At the PET-MAD-S 1.6 (machine-learned potential) level, Sc<sub>2</sub>PSe [Pmmn] (same cell size and shape as Sc<sub>2</sub>AsSe) shows a bulk modulus B of 70 GPa.

At the PET-OMat-S (machine-learned potential) level, CoAl<sub>4</sub>Cu<sub>3</sub> [P3m1] shows a bulk modulus B of 115 GPa.

According to PET-OMAD-S (machine-learned potential), Ca2Ir4ZnSn3 [P-4m2] has a bulk modulus B of 115 GPa.

At the PBEsol level, LaIrPtSi<sub>2</sub> [P4/nmm] shows a bulk modulus B of 172 GPa.